First-principles data

Calculations on LiNbO3-type lithium tantalate (at 300 K) with DFT (r2SCAN) yield a lattice component of thermal conductivity (κl) of 6.7 W/m·K, an isotopically pure κph of 6.7 W/m·K, a lattice thermal conductivity at a grain size of 100 nm of 5.0 W/m·K, a lattice contribution to the thermal diffusivity of 2.2 mm²/s, a heat capacity at constant volume (Cv) of 2.98 MJ/(m³ K) and an anharmonic phonon linewidth as a percentage of phonon frequency (weighted by heat capacity) of 2.6. Experimentally, it has a thermal conductivity of 4.2 W/(m K) (single crystal).